According to r2SCAN, CaZn2Al2 in P4/mmm, no. 123 has an electronic DOS in a window of about ±0.2 eV centered on the Fermi energy of 0.262 states/eV per atom, a Drude plasma energy ħω_p averaged over directions of 6.110 eV, a ħω_p,ab of 6.476 eV, a Drude plasma energy ħω_p along the c axis of 5.301 eV, a ρ × λ (directional average) of 13.68 10⁻¹⁶ Ω m² and a bulk resistivity × MFP, basal plane of 12.25 10⁻¹⁶ Ω m².
According to r2SCAN, Mg5ZnO6 in R32, no. 155 (+0.5% biaxial strain in the (0001) plane) has an E_strain of 0.391 meV per atom and an average of the two in-plane principal stresses (tension taken as positive) of 1.304 GPa.
According to HSE06, Ti3Ni3GeSi2 in P-62m, no. 189 has an electronic DOS in a window of about ±0.2 eV centered on the Fermi energy of 0.369 states/eV per atom.
At the HSE06 level, BaSrPdAg in Amm2, no. 38 (-2% biaxial strain in the (001) plane) shows a calculated bandgap of 0.0 eV.
According to MACE-MPA-0 (machine-learned potential), Rb2KAu3Bi2 in R-3m, no. 166 (at 3 GPa) has an atomic volume of 31 Å³/atom.
At the HSE06 level, TaNbC in Fmmm, no. 69 shows a ΔH_f of -0.2 eV atom⁻¹.
At the PBEsol level, Si7C in Amm2, no. 38 (+1.12% shear strain between [100] and [001]) shows an electronic DOS in a window of about ±0.2 eV centered on the Fermi energy of 0.114 states/eV per atom, an E_strain of 0.500 meV per atom and a shear component of the stress tensor of 0.824 GPa.
At the HSE12 level, LaSc3S4 in Pm-3m, no. 221 (+0.75% biaxial strain in the (001) plane) shows a calculated bandgap of 0.0 eV.
At the HSE06 level, CdPbAs2 in P-4m2, no. 115 shows a calculated bandgap of 0.0 eV.
At the LDA level, PdAuZn in I4mm, no. 107 (remark: without LO-TO splitting) shows a highest-frequency Γ mode without LO–TO splitting of 215 cm-1.
According to r2SCAN+D3(BJ)-ATM, Ba4Pt in Pm-3m, no. 221 has an atomic volume of 51 Å³/atom.
At the r2SCAN level, Zn3Si in Cmmm, no. 65 (on the lattice of Cu3Si) (remark: doubtful) shows an average electron speed at the Fermi level of 14.04 10⁵ m/s.
According to HSE06, Cu6In2N in Fm-3m (on the lattice of Ni6In2N) has an electronic DOS in a window of about ±0.2 eV centered on the Fermi energy of 0.362 states/eV per atom.
At the r2SCAN level, PdPbBr6 in R-3m, no. 166 (remark: doubtful) shows an orientationally averaged effective hole mass (harmonic average) of 0.709 m_e.
According to r2SCAN, In5GaAl2O12 in P1, no. 1 (+2% biaxial strain in the (100) plane) has a softest optical mode frequency at q = 0 (negative if unstable) of 105.4 cm-1, a mean high-frequency relative permittivity of 4.011 and a directionally averaged long-wavelength refractive index of 2.003.
At the r2SCAN+rVV10 level, HfPtPdCu in I-4m2, no. 119 shows a ΔH_f of -0.8 eV atom⁻¹.
According to r2SCAN+rVV10, TiMo3S2Se6 in P3m1, no. 156 (-3% biaxial strain in the (0001) plane) has an electronic DOS in a window of about ±0.4 eV centered on the Fermi energy of 0.154 states/eV per atom.
At the r2SCAN level, Ca2AgSn in Fm-3m, no. 225 shows a ΔH_f of -0.6 eV atom⁻¹.
According to HSE06, CaCdZn2Se4 in Pmm2, no. 25 has a calculated minimum direct band gap of 2.269 eV.
At the HSE06 level, InAl4P3Sb2 in R3m, no. 160 (remark: doubtful: it includes the strain energy of another functional's geometry) shows a ΔH_f of -0.4 eV atom⁻¹.
According to HISS, Hg2ZnSeTe2 in I-4m2, no. 119 has a calculated minimum direct band gap of 0.804 eV and an orientationally averaged effective hole mass (harmonic average) of 0.140 m_e.
According to SevenNet-0+D3(BJ) (machine-learned potential), digallium pentatelluride in C2/m, no. 12 has a ΔH_f of -0.2 eV atom⁻¹.
According to PET-OMAD-S (machine-learned potential), VPd2Au in P4/mmm, no. 123 has an atomic volume of 15 Å³/atom.
At the MACE-MPA-0 (machine-learned potential) level, BaCdBiH in P3m1, no. 156 shows a softest optical mode frequency at q = 0 (negative if unstable) of 70.15 cm-1.